Computed values

1. thermal (plasma-free) ALD of W on W(110), WCl5 + SiH4 chemistry, doses: 10 Pa for 2 s then 100 Pa for 10 s, with 5 s purges: a mean-field microkinetic model on rev-vdW-DF2 (worse than guessing on published processes) (remark: this model missed its lab check; some by-products' volatility is assumed; by-products leave only because the model's crowding weakens their binding; self-limited growth) net W deposition per ALD cycle at 300 °C 0.41 atoms/nm², net W deposition per ALD cycle at 400 °C 4.4 atoms/nm²